First-principles data

silver scandium manganese chloride (AgScMnCl6) (P312, #149); HSE06; calculated density: 3.165 g cm⁻³; ⟨d_NN⟩: 2.537 Å; a: 6.464 Å; lattice constant c: 6.096 Å; average of the 6 shortest interatomic distances from the Ag site: 2.826 Å
Hf3ZrCN3 (Pm-3m, #221), (110)-plane biaxial strain: -0.8%; r2SCAN; calculated density: 11.98 g cm⁻³; ⟨d_NN⟩: 2.266 Å; shortest center-to-vertex distance in the Hf coordination polyhedron: 2.266 Å; largest Hf–ligand distance in the first coordination shell: 2.281 Å; lattice strain Δd/d_0 of the (110) planes: 0.476 %
lithium cadmium titanium carbide (Li2CdTi6C3) (Cm, #8); PBEsol; calculated density: 4.278 g cm⁻³; ⟨d_NN⟩: 2.313 Å; a: 5.252 Å; lattice parameter b: 9.086 Å; lattice constant c: 7.545 Å; lattice angle β of the conventional cell: 104.2 deg
mercury tin gallium fluoride (HgSnGaF6) (P3, #143); rVV10; calculated density: 6.287 g cm⁻³; ⟨d_NN⟩: 2.068 Å; a: 5.740 Å; lattice constant c: 4.657 Å; average of the 6 shortest interatomic distances from the Hg site: 2.675 Å
Zr8SiGe3 (P422, #89); r2SCAN; calculated density: 6.791 g cm⁻³; ⟨d_NN⟩: 2.787 Å; a: 6.664 Å; lattice constant c: 5.372 Å; mean Si–neighbor distance (10 nearest neighbors): 2.807 Å; mean Ge–neighbor distance (10 nearest neighbors): 2.823 Å
Na3In3Se4S2 (C2/m, #12); r2SCAN; calculated density: 4.737 g cm⁻³; ⟨d_NN⟩: 2.764 Å; a: 6.786 Å; lattice parameter b: 11.77 Å; lattice constant c: 6.963 Å; lattice angle β of the conventional cell: 90.17 deg
TaPdGe (P-62m); r2SCAN; calculated density: 12.66 g cm⁻³; ⟨d_NN⟩: 2.552 Å; a: 6.533 Å; lattice constant c: 3.833 Å; average of the 12 shortest interatomic distances from the Pd site: 2.815 Å
Sn3S3Se2Te (R3, #146); r²SCAN+D3(BJ); calculated density: 5.288 g cm⁻³; ⟨d_NN⟩: 2.649 Å; a: 6.569 Å; lattice constant c: 18.60 Å; average of the 6 shortest interatomic distances from the Sn site: 2.683 Å
Mn-Co-Ga compound Mn2CoGa (F-43m, #216), (001)-plane biaxial strain: +2.4%; r2SCAN; calculated density: 7.666 g cm⁻³; ⟨d_NN⟩: 2.562 Å; shortest center-to-vertex distance in the Ga coordination polyhedron: 2.562 Å; largest Ga–ligand distance in the first coordination shell: 2.562 Å; lattice strain Δd/d_0 of the (001) planes: -3.705 %
AlSbO4 (P3_121, #152); r2SCAN; calculated density: 3.829 g cm⁻³; ⟨d_NN⟩: 1.770 Å; a: 5.206 Å; lattice constant c: 11.79 Å; average of the 4 shortest interatomic distances from the Sb site: 1.864 Å
BaSrPd2Si2Ge4 (Amm2, #38); r2SCAN; calculated density: 6.357 g cm⁻³; ⟨d_NN⟩: 2.669 Å; a: 6.362 Å; lattice parameter b: 6.370 Å; lattice constant c: 10.11 Å; mean Ba–neighbor distance (18 nearest neighbors): 3.453 Å
SrHf2Pt2 (I4/mmm); r2SCAN; calculated density: 11.86 g cm⁻³; ⟨d_NN⟩: 2.859 Å; a: 4.627 Å; lattice constant c: 10.92 Å; average of the 4 shortest interatomic distances from the Hf site: 2.687 Å